DFT results

When PuCl3 [R-3] is calculated with r2SCAN+rVV10, the ⟨V_Bader⟩(Pu) is 20.5 Å^3 and the ⟨V_Bader⟩(Cl) is 34.3 Å^3. When AgScCr2O8·2H2O [P-1, no. 2] is calculated with r2SCAN + spin-orbit coupling, the hole-band spin splitting is 0.00 meV, the α (VB spin splitting) is 0.00 eV Å, the conduction band spin-splitting energy is 0.00 meV and the SOC-induced spin-splitting parameter α (conduction band) is 0.00 eV Å. When In2NbHf5 [I4/mmm, no. 139] is calculated with DFT-r2SCAN, the plasma frequency ωp is 3.70 eV, the root-mean-square Fermi velocity is 4.00 ×10⁵ m/s, the product of electrical resistivity ρ and carrier mean free path λ is 15.9 ×10⁻¹⁶ Ω m², the plasma frequency along the direction where it is lowest is 3.46 eV, the maximum plasma frequency is 3.81 eV and the ρ × λ (best axis) is 14.3 ×10⁻¹⁶ Ω m². When B2 CdDy is calculated with DFT-r2SCAN, the wavelength at the reflectance minimum is 390 nm and the reflectance R(λ_dip) is 43 %.